Computed values

Crystal & Space group & Method & Calculated VBM–CBM gap [eV] \\
\hline
HfPtTe4 & P2/m & LDA & 0.00 \\
cubic La2SbSe & Fd-3m & sX-LDA & 0.00 \\
In6GaP2Sb5 & R3m & vdW-DF2 & 0.00 \\
Pd5AuSn3 & P63/mcm & r²SCAN & 0.00 \\